rev-vdW-DF2 gives SiF3N(CH3)2 adsorbed on Si-terminated MnP-type RhSi(011) (axes b < a < c) a minimum adsorbate–surface N–Si distance of 2.11 angstrom, a d(C–N) in the adsorbate of 1.50 angstrom, a d(N–Si) in the adsorbate of 1.77 angstrom and a r_max(Si–F), adsorbate-internal bonds of 1.59 angstrom.
r2SCAN+rVV10 predicts that t-ZrO2:Er (P42/nmc) with 6.25% Er on the cation sublattice and 1.56% charge-compensating V_O on the O sublattice (clamped to the polar phase's (001) plane at -2% biaxial strain, in its own lowest orientation, one quasi-random Zr30Er2O63 cell) (remark: this method missed its lab check) has an average clamped static dielectric constant of 34.5, a static relative permittivity perpendicular to the film plane, strain held fixed, 4-fold axis lying in the plane of 43.5, a smallest principal component of the clamped static dielectric tensor of 20.7, a middle principal static relative permittivity at fixed strain of 38.5 and a largest eigenvalue of the static dielectric tensor at fixed strain of 44.4.
r2SCAN+rVV10 predicts that the reaction Si-O + H2O → Si-OH + H-O of one molecule with one Si-O bond in amorphous Si2N2O (at one 1.64 Å bond picked as typical, with the attacked Si bonded to 1 O and 3 N, and the leaving O to 2 Si at an angle of 114° to the bond, in the product) (remark: a learned potential made the glass; other bonds change too; the attacked bond doesn't fully break) has a QTAIM charge of the attacked Si center of 3.14 e, a Bader charge of the leaving oxygen of -1.57 e, a net Bader charge on the reacting molecule's O of -1.45 e and a Bader charge on the transferred H atom of 0.69 e.
GGA-PBEsol predicts that Cu (fcc) sigma-9 (221)[1-10] symmetric tilt boundary containing In (one solute atom per 0.77 nm²) (remark: only its sign in r2SCAN was checked against measurements) has a Rice-Wang change in work of separation per solute atom, solute at its most stable site on either fracture surface (negative if embrittling) of -0.90 eV.
r2SCAN-D4//PBE0-D3(BJ) predicts that the gas-phase reaction Te(NEt2)2 → TeH(NEt2) + EtN=CHMe (remark: not checked against measurements) has a heat of reaction at 298 K (ΔH, negative if exothermic) of 46.9 kJ/mol.
r2SCAN+rVV10 predicts that t-ZrO2:Sr (P42/nmc) with 3.12% Sr on the cation sublattice and 1.56% charge-compensating V_O on the O sublattice (clamped to the polar phase's (111) plane at -2% biaxial strain, in its own lowest orientation, one quasi-random Zr31SrO63 cell) (remark: this method missed its lab check) has an average clamped static dielectric constant of 43.4, an out-of-plane static dielectric constant (constant strain, fourfold axis ~55° from the surface normal) of 52.0, a smallest principal component of the clamped static dielectric tensor of 24.6, a middle principal static relative permittivity at fixed strain of 44.9 and a largest eigenvalue of the static dielectric tensor at fixed strain of 60.6.
scalar-relativistic CCSD(T) gives a neutral Al atom interacting with a neutral Ti atom in vacuum (lowest electronic state found, relative to the separate atoms) (remark: not checked against measurements) an energy relative to the separated atoms at R = 0.45 Å of 868.2 eV, an energy relative to the separated atoms at R = 0.5 Å of 640.0 eV, an energy relative to the separated atoms at R = 0.6 Å of 376.6 eV, an energy relative to the separated atoms at R = 0.7 Å of 242.7 eV, an energy relative to the separated atoms at R = 0.9 Å of 109.8 eV and an energy relative to the separated atoms at R = 1 Å of 71.42 eV.
HSE06 on r2SCAN geometries predicts that B on Si's site at the antiphase boundary on (110) in SiC (F-43m) (after sliding sideways from the ideal structure, charge -1) (remark: not checked against measurements; the reference site may not be converged) has an E_seg at the site nearest the fault plane, negative for binding of -0.649 eV.
r2SCAN+rVV10 gives a top Al atom (originally bonded to 5 F) carrying 2 hfac (the surface has 2 F fewer) on amorphous AlF3 (1.39 nm² cell) (remark: crowded by its periodic images; one site of one small amorphous model) a Bader atomic charge of Al of 2.65 e, a sum of the Bader charges of the ligands of -1.74 e, an outward displacement Δz of the aluminum atom of 0.34 angstrom, a length of the shortest bond between Al and a surface atom of 1.81 angstrom and a number of bonds still linking the Al atom to the surface of 3.
HSE06 on r2SCAN geometries predicts that an In atom (neighbours O at 2.05, 2.13, 2.14 and 2.17 Å; H at 1.85 and 2.41 Å; nearest metal Zn at 3.17 Å; 1.85 Å from the defect) at an O vacancy holding two H (charge +1; as two H on metals; the missing O was bonded to 3 In and 1 Zn; nearest metals In at 2.2 Å, In at 2.2 Å, In at 2.5 Å, Zn at 2.6 Å and In at 3.3 Å) in amorphous oxide of In and Zn in the atomic ratio 2:1 (remark: a learned potential made the glass; the structure isn't a minimum in HSE06; this form is never the stable one in HSE06) has a s-orbital spin population in the atom's PAW sphere of -0.004 electrons, a l = 1 projected spin population in the atom's PAW augmentation sphere of -0.003 electrons and an on-site d spin population (PAW sphere) of 0.007 electrons.
ωB97X-D3(BJ) gives the TS of the protolysis SiH3N(CH3)2(g) + CH3OH(g) → SiH3OCH3(g) + HN(CH3)2(g) (singlet path) a H-N distance (forming bond) of 1.25 angstrom and a BO_Mayer(H–N) of the forming bond of 0.49.
r²SCAN predicts that the phosphorus–sulfur complex (P_Si–S_O) in α-quartz SiO2 (charge +1, C1 symmetry) has an interatomic distance d_P–O from the defect P, averaged over 3 adjacent O atoms of 1.540 angstrom and a total spin magnetic moment of 0 μB.
LAK predicts that π-phase Mg3FeAl9Si5 (r2SCAN structure) has an average Fermi velocity of 5.64 ×10⁵ m/s.
r2SCAN-D4/SMD//B3LYP-D4 predicts that the aqueous cleavage of the Ga-N bond of Ga(OH)2(H2O)-NHGa(OH)2(H2O) (a cluster model of GaN) by OH⁻ (3 further explicit waters, etchant at 1 mol/L, hydrolysis) (remark: this method missed its lab check; the metal has fewer neighbors than in many solids, so may react far more easily than its film; the metal may hold too few waters; ωB97M-V's barriers on metals are below measured ones; forms with a further bridge, which can be much lower, were left out) has an activation free energy at 25 °C (largest rise from the reactants or any earlier minimum) of 60.4 kJ/mol and a log₁₀(k_TST/s⁻¹) per bond (25 °C, [etchant] = 1 M) of 2.2.
ωB97M-V//ωB97X-D3(BJ) gives the gas-phase abstraction Rh(acac)3 + H → Rh(CH3C(O)CHC(CH2)O)(acac)2 + H2 (acac: acetylacetonate) (remark: this method missed its lab check on activation energies) an enthalpy barrier at 298 K with respect to the free reactants on the doublet potential energy surface of 29.3 kJ/mol.
LAK on r2SCAN geometries predicts that a Zn atom (with a share of the trapped electrons; neighbours O at 1.97, 2.05 and 2.07 Å; nearest metal Zn at 2.50 Å; 1.58 Å from the defect) at an O vacancy holding one H (charge -1; as H on metal; the missing O was bonded to 4 Zn; nearest metals Zn at 1.1 Å, Zn at 1.6 Å, Zn at 2.2 Å, Zn at 3.2 Å and Zn at 3.3 Å) in a-In–Ga–Zn–O with cation ratio In:Ga:Zn = 1:1:4 (remark: such values missed their lab check; a learned potential made the glass; metals trap two of the electrons, and in HSE06 such forms are almost never as stable as charge +1; includes a lasting rearrangement of the glass) has a QCC C_Q for Zn-67 of -12.3 MHz and an asymmetry parameter η of the electric field gradient tensor of 0.09.